{"formula": "Al at the Σ9 (221)[1-10] symmetric tilt grain boundary in fcc Cu", "case": "1.3 solute atoms per nm²", "xc": "PBEsol", "remark": "the same calculation in r2SCAN missed its lab check; the solute's site lies off the boundary plane", "segregation energy from its most stable site in bulk Cu (negative if bound) (most stable site) [eV]": -0.05}